According to HISS, Hf₃NbAl₂C₂ [P3m1] has an average DOS within approximately ±0.2 eV of the Fermi level of 0.230 states/eV per atom.